the aqueous cleavage of the Zr-O bond of Zr(OH)3-OZr(OH)3 (a cluster model of ZrO2) by NH2OH (by its O), 3 further explicit waters, etchant at 1 mol/L, a path on which the metal first binds the new group; LC-ωPBE-D3(BJ)/SMD//B3LYP-D4 (remark: this method missed its lab check; the change with temperature is unreliable; the metal has fewer neighbors than in many solids, so may react far more easily than its film; the metal may hold too few waters; ωB97M-V's barriers on metals are below measured ones; forms with a further bridge, which can be much lower, were left out); log10 of the per-bond transition state theory rate in s⁻¹ at 80 °C in 1 M etchant: 5.3
Ge-O bond rupture in the SiGe-oxide model cluster Ge(OH)₃-OSiH₃ by the F⁻ anion in aqueous media, no further explicit waters, etchant at 1 mol/L, associative path; ωB97M-V/C-PCM//B3LYP-D4 (remark: this method missed its lab check; the change with temperature is unreliable; with so few waters the barrier may be far off); log10 of the per-bond transition state theory rate in s⁻¹ at 80 °C in 1 M etchant: 2.3
the aqueous cleavage of the Si-N bond of Si(NH2)3-NH2 (a cluster model of silicon nitride) by acid hydrolysis with H3O⁺, no further explicit waters, etchant at 1 mol/L, associative path; ωB97M-V/C-PCM//B3LYP-D4 (remark: this method missed its lab check; the change with temperature is unreliable; with so few waters the barrier may be far off; ωB97M-V's Si-N barriers are far below those from measured etch rates); log10 of the per-bond transition state theory rate in s⁻¹ at 80 °C in 1 M etchant: 4.0; log10 of the per-bond transition state theory rate in s⁻¹ at 160 °C in 1 M etchant: 5.4
aqueous etching reaction in which HF acts with HCl to split the Si–N bond of Si(NH₂)(OH)₂-N(SiH₃)₂ (a model cluster for Si3N4), 3 further explicit waters, etchant at 1 mol/L, its parts already together, associative path; ωB97M-V/C-PCM//B3LYP-D4 (remark: this method missed its lab check; the change with temperature is unreliable; probably overstates the barrier, as another protonated group would leave first; ωB97M-V's Si-N barriers are far below those from measured etch rates); base-10 logarithm of the per-bond Eyring rate in s⁻¹ at 80 °C and a pre-associated etchant concentration of 1 mol L⁻¹: 8.7
Ge–O bond cleavage in GeH(SiH₃)₂-OH (a cluster model of SiGe) by H₃PO₄ in aqueous solution, 3 further explicit waters, etchant at 1 mol/L, associative path; PBE0-D3(BJ)/SMD//B3LYP-D4 (remark: this method missed its lab check; the change with temperature is unreliable); log10 of the per-bond transition state theory rate in s⁻¹ at 80 °C in 1 M etchant: 5.1; log10 of the per-bond transition state theory rate in s⁻¹ at 160 °C in 1 M etchant: 4.8
the aqueous cleavage of the Si-Si bond of Si(SiH3)2(OH)-SiH3 (a cluster model of silicon) by water (helped by NH3), 3 further explicit waters, etchant at 1 mol/L, direct path with no adduct; r2SCAN-D4/SMD//B3LYP-D4 (remark: this method missed its lab check; the change with temperature is unreliable); log10 of the per-bond transition state theory rate in s⁻¹ at 80 °C in 1 M etchant: 2.8
HCl attack on a Ge(OH)F₂-OSiH₃ cluster representing oxidized SiGe with Ge–O bond rupture in aqueous medium, 3 further explicit waters, etchant at 1 mol/L, its parts already together, associative path; ωB97M-V/C-PCM//B3LYP-D4 (remark: this method missed its lab check; the change with temperature is unreliable; another path, with a much lower barrier, may be taken instead); base-10 logarithm of the per-bond Eyring rate in s⁻¹ at 80 °C and a pre-associated etchant concentration of 1 mol L⁻¹: 7.0
wet HF etch of the Si-O bond in Si(CH₂Cl)(CH₃)₂-OSiH₃, a cluster representing a silylated oxide or low-k film, 3 further explicit waters, etchant at 1 mol/L, associative path; r2SCAN-D4/SMD//B3LYP-D4 (remark: this method missed its lab check; the change with temperature is unreliable); log10 of the per-bond transition state theory rate in s⁻¹ at 80 °C in 1 M etchant: -2.7
W-O bond-breaking step in wet etching of WO₃ (modeled by the WO₂(OH)-OWO₂OH cluster) by liquid water, no further explicit waters, etchant at 1 mol/L, hydrolysis; r2SCAN-D4/SMD//B3LYP-D4 (remark: this method missed its lab check; the change with temperature is unreliable; the metal has fewer neighbors than in many solids, so may react far more easily than its film; the metal may hold too few waters; ωB97M-V's barriers on metals are below measured ones; forms with a further bridge, which can be much lower, were left out); log10 of the reaction rate per bond in 1/s from the Eyring equation for pure water at 80 °C: 9.1; log10 of the reaction rate per bond in 1/s from the Eyring equation for pure water at 160 °C: 8.8
Si nitride Si-N bond cleavage by H₂F₃⁻ (Si(NHSiH₃)(NH₂)₂-NHSiH₃ cluster, aqueous phase), 3 further explicit waters, etchant at 1 mol/L, associative path; ωB97M-V/C-PCM//B3LYP-D4 (remark: this method missed its lab check; the change with temperature is unreliable; probably overstates the barrier, as another protonated group would leave first; ωB97M-V's Si-N barriers are far below those from measured etch rates); log10 of the per-bond transition state theory rate in s⁻¹ at 80 °C in 1 M etchant: 4.9
the aqueous cleavage of the Ta-N bond of TaO(OH)2-NHTaO(OH)2 (a cluster model of the oxidised surface of a nitride of Ta) by H2O2 (keeping its O-O bond), 3 further explicit waters, etchant at 1 mol/L, a path on which the metal first binds the new group; PBE0-D3(BJ)/SMD//B3LYP-D4 (remark: this method missed its lab check; the change with temperature is unreliable; the metal has fewer neighbors than in many solids, so may react far more easily than its film; the metal may hold too few waters; ωB97M-V's barriers on metals are below measured ones; forms with a further bridge, which can be much lower, were left out); log10 of the per-bond transition state theory rate in s⁻¹ at 80 °C in 1 M etchant: 7.4
aqueous SiH(GeH₃)F-GeH₃ + OH⁻ reaction (Si–Ge cleavage, SiGe cluster model), 3 further explicit waters, etchant at 1 mol/L, associative path; ωB97M-V/SMD//B3LYP-D4 (remark: this method missed its lab check; the change with temperature is unreliable; ωB97M-V's barriers for Ge and SiGe are far above those from measured etch rates); log10 of the per-bond transition state theory rate in s⁻¹ at 80 °C in 1 M etchant: 6.5
wet-etch step in which aqueous HF breaks the Sn-O bond of Sn(OH)₃-OIn(OH)₂(H₂O) (cluster model of an IGZO- or ITO-type oxide of In, Ga, Zn or Sn), 3 further explicit waters, etchant at 1 mol/L, a path on which the metal first binds the new group; PBE0-D3(BJ)/SMD//B3LYP-D4 (remark: this method missed its lab check; the change with temperature is unreliable; the metal has fewer neighbors than in many solids, so may react far more easily than its film; the metal may hold too few waters; ωB97M-V's barriers on metals are below measured ones; forms with a further bridge, which can be much lower, were left out); log10 of the per-bond transition state theory rate in s⁻¹ at 80 °C in 1 M etchant: 5.7
the aqueous cleavage of the Si-N bond of Si(CH3)2(NH2)-NHSiH3 (a cluster model of SiCN) by HF with HCl, 3 further explicit waters, etchant at 1 mol/L, its parts already together, associative path; ωB97M-V/C-PCM//B3LYP-D4 (remark: this method missed its lab check; the change with temperature is unreliable; ωB97M-V's Si-N barriers are far below those from measured etch rates); base-10 logarithm of the per-bond Eyring rate in s⁻¹ at 80 °C and a pre-associated etchant concentration of 1 mol L⁻¹: 7.0
hydrolysis by water of the Si-Si bond of SiH₃-SiH₃ in aqueous solution (cluster model of silicon), 6 further explicit waters, in pure water, associative path; DLPNO-CCSD(T)/CBS//B3LYP-D4 plus ωB97M-V/SMD solvation (remark: this method missed its lab check; the change with temperature is unreliable); log10 of the reaction rate per bond in 1/s from the Eyring equation for pure water at 80 °C: -8.6; log10 of the reaction rate per bond in 1/s from the Eyring equation for pure water at 160 °C: -6.1
aqueous oxidation of the Si-Si bond of SiF3-SiH2CH3 (a cluster model of carbon-doped silicon) by HO2⁻, 3 further explicit waters, etchant at 1 mol/L, multistep oxidation; PBE0-D3(BJ)/SMD//B3LYP-D4 (remark: this method missed its lab check; the change with temperature is unreliable; another path, with a much lower barrier, may be taken instead); log10 of the per-bond transition state theory rate in s⁻¹ at 80 °C in 1 M etchant: 8.0
aqueous Sn–N bond cleavage by H2O in Sn(OH)₃-NHSn(OH)₃ (oxidized Sn nitride surface cluster), 3 further explicit waters, in pure water, hydrolysis; r2SCAN-D4/SMD//B3LYP-D4 (remark: this method missed its lab check; the change with temperature is unreliable; the metal has fewer neighbors than in many solids, so may react far more easily than its film; the metal may hold too few waters; ωB97M-V's barriers on metals are below measured ones; forms with a further bridge, which can be much lower, were left out); log10 of the reaction rate per bond in 1/s from the Eyring equation for pure water at 80 °C: 2.1; log10 of the reaction rate per bond in 1/s from the Eyring equation for pure water at 160 °C: 3.9
aqueous reaction of HF with Si(NH₂)₂(OH)–NHSiH₃ (a molecular model of silicon nitride) to cleave the Si–N linkage, 1 further explicit water, etchant at 1 mol/L, associative path; PBE0-D3(BJ)/SMD//B3LYP-D4 (remark: this method missed its lab check; the change with temperature is unreliable; probably overstates the barrier, as another protonated group would leave first; ωB97M-V's Si-N barriers are far below those from measured etch rates); log10 of the per-bond transition state theory rate in s⁻¹ at 80 °C in 1 M etchant: 2.5
aqueous cleavage of the Sn-O bond of Sn(CH3)2(OH)-OSn(OH)2CH3 (a cluster model of a tin-oxo resist) by F⁻, 3 further explicit waters, etchant at 1 mol/L, a path on which the metal first binds the new group; r2SCAN-D4/SMD//B3LYP-D4 (remark: this method missed its lab check; the change with temperature is unreliable; rough, as its top isn't a saddle; the metal has fewer neighbors than in many solids, so may react far more easily than its film; the metal may hold too few waters; ωB97M-V's barriers on metals are below measured ones; forms with a further bridge, which can be much lower, were left out); log10 of the per-bond transition state theory rate in s⁻¹ at 80 °C in 1 M etchant: 8.9
Br₂-induced oxidation in water of the Al–N linkage in an Al(OH)₂(H₂O)–NH₂ cluster representing AlN, 3 further explicit waters, etchant at 1 mol/L, multistep oxidation; LC-ωPBE-D3(BJ)/SMD//B3LYP-D4 (remark: this method missed its lab check; the change with temperature is unreliable; the metal has fewer neighbors than in many solids, so may react far more easily than its film; the metal may hold too few waters; ωB97M-V's barriers on metals are below measured ones); log10 of the per-bond transition state theory rate in s⁻¹ at 80 °C in 1 M etchant: -3.6
aqueous Si-Si bond cleavage of Si(OH)₂-Si by water with H₃PO₄ assisting, ten-atom silicon cage capped with H, edge site, as on the (100) face (cluster model), 3 further explicit waters, etchant at 1 mol/L, associative path; ωB97M-V/C-PCM//B3LYP-D4 (remark: this method missed its lab check; the change with temperature is unreliable); log10 of the per-bond transition state theory rate in s⁻¹ at 80 °C in 1 M etchant: -2.7; log10 of the per-bond transition state theory rate in s⁻¹ at 160 °C in 1 M etchant: -2.0
aqueous Si–Si bond cleavage in SiHF₂-SiH₃ (a cluster model of silicon) by H2O with the assistance of NH₃, 3 further explicit waters, etchant at 1 mol/L, associative path; DLPNO-CCSD(T)/CBS//B3LYP-D4 plus ωB97M-V/SMD solvation (remark: this method missed its lab check; the change with temperature is unreliable); log10 of the per-bond transition state theory rate in s⁻¹ at 80 °C in 1 M etchant: 4.7
the aqueous oxidation of the Si-H bond of Si(SiH3)2(OH)-H (a cluster model of silicon) by H2SO5, 3 further explicit waters, etchant at 1 mol/L, its parts already together, multistep oxidation; r2SCAN-D4/SMD//B3LYP-D4 (remark: this method missed its lab check; the change with temperature is unreliable); base-10 logarithm of the per-bond Eyring rate in s⁻¹ at 80 °C and a pre-associated etchant concentration of 1 mol L⁻¹: 0.1; base-10 logarithm of the per-bond Eyring rate in s⁻¹ at 130 °C and a pre-associated etchant concentration of 1 mol L⁻¹: 0.6
the aqueous cleavage of the Si-O bond of Si(OH)3-OH by water (helped by H2SO4), 3 further explicit waters, etchant at 1 mol/L, its parts already together, associative path; ωB97M-V/C-PCM//B3LYP-D4 (remark: this method missed its lab check; the change with temperature is unreliable); base-10 logarithm of the per-bond Eyring rate in s⁻¹ at 80 °C and a pre-associated etchant concentration of 1 mol L⁻¹: 2.9; base-10 logarithm of the per-bond Eyring rate in s⁻¹ at 160 °C and a pre-associated etchant concentration of 1 mol L⁻¹: 3.0
the aqueous cleavage of the Ga-O bond of Ga(OH)2(H2O)-OSi(OH)3 (a cluster model of a silicate of Ga) by F⁻, 3 further explicit waters, etchant at 1 mol/L, a path on which the metal first binds the new group; PBE0-D3(BJ)/SMD//B3LYP-D4 (remark: this method missed its lab check; the change with temperature is unreliable; the metal has fewer neighbors than in many solids, so may react far more easily than its film; the metal may hold too few waters; ωB97M-V's barriers on metals are below measured ones; forms with a further bridge, which can be much lower, were left out); log10 of the per-bond transition state theory rate in s⁻¹ at 80 °C in 1 M etchant: 5.1
attack of HF₂⁻ on Si(CH₂Cl)(CH₃)₂-OSiH₃ (a cluster representing a silylated oxide or low-κ dielectric film) that breaks the Si–O bond in water, 3 further explicit waters, etchant at 1 mol/L, associative path; LC-ωPBE-D3(BJ)/SMD//B3LYP-D4 (remark: this method missed its lab check; the change with temperature is unreliable); log10 of the per-bond transition state theory rate in s⁻¹ at 80 °C in 1 M etchant: -0.9
Mo-O bond-breaking step in wet etching of MoO₃ (modeled by the MoO₂(OH)-OMoO₂OH cluster) by liquid water, 3 further explicit waters, in pure water, hydrolysis; r2SCAN-D4/SMD//B3LYP-D4 (remark: this method missed its lab check; the change with temperature is unreliable; the metal has fewer neighbors than in many solids, so may react far more easily than its film; the metal may hold too few waters; ωB97M-V's barriers on metals are below measured ones; forms with a further bridge, which can be much lower, were left out); log10 of the reaction rate per bond in 1/s from the Eyring equation for pure water at 80 °C: 9.1; log10 of the reaction rate per bond in 1/s from the Eyring equation for pure water at 160 °C: 9.1
the aqueous cleavage of the Al-N bond of Al(OH)2(H2O)-NH2 (a cluster model of AlN) by acid hydrolysis with H3O⁺, 3 further explicit waters, etchant at 1 mol/L, hydrolysis; DLPNO-CCSD(T)/CBS//B3LYP-D4 plus ωB97M-V/SMD solvation (remark: this method missed its lab check; the change with temperature is unreliable; the metal has fewer neighbors than in many solids, so may react far more easily than its film; the metal may hold too few waters; ωB97M-V's barriers on metals are below measured ones); log10 of the per-bond transition state theory rate in s⁻¹ at 80 °C in 1 M etchant: 5.9; log10 of the per-bond transition state theory rate in s⁻¹ at 160 °C in 1 M etchant: 5.3
aqueous oxidation of the Si-As bond of SiF3-AsH2 (a cluster model of arsenic-doped silicon) by H2O2, 3 further explicit waters, etchant at 1 mol/L, multistep oxidation; PBE0-D3(BJ)/SMD//B3LYP-D4 (remark: this method missed its lab check; the change with temperature is unreliable); log10 of the per-bond transition state theory rate in s⁻¹ at 80 °C in 1 M etchant: 3.0
Ge–Ge bond breaking in Ge(GeH₃)₂(OH)–GeH₃ by neutral HF accompanied by H₃O⁺ in aqueous medium, a molecular model of germanium, 3 further explicit waters, etchant at 1 mol/L, its parts already together, associative path; r2SCAN-D4/SMD//B3LYP-D4 (remark: this method missed its lab check; the change with temperature is unreliable; ωB97M-V's barriers for Ge and SiGe are far above those from measured etch rates); base-10 logarithm of the per-bond Eyring rate in s⁻¹ at 80 °C and a pre-associated etchant concentration of 1 mol L⁻¹: -10.9
Si–H bond cleavage in Si(SiH₃)₃-H (Si cluster model) by H2O in aqueous solution, 2 further explicit waters, in pure water, direct path with no adduct; LC-ωPBE-D3(BJ)/SMD//B3LYP-D4 (remark: this method missed its lab check; the change with temperature is unreliable); log10 of the reaction rate per bond in 1/s from the Eyring equation for pure water at 80 °C: -12.7; log10 of the reaction rate per bond in 1/s from the Eyring equation for pure water at 160 °C: -9.6
aqueous Ga(OH)₂(H₂O)-AsH₂ + OH⁻ reaction (Ga–As cleavage, GaAs cluster model), no further explicit waters, etchant at 1 mol/L, hydrolysis; r2SCAN-D4/SMD//B3LYP-D4 (remark: this method missed its lab check; the change with temperature is unreliable; the metal has fewer neighbors than in many solids, so may react far more easily than its film; the metal may hold too few waters; with so few waters the barrier may be far off; ωB97M-V's barriers on metals are below measured ones); log10 of the per-bond transition state theory rate in s⁻¹ at 80 °C in 1 M etchant: -1.3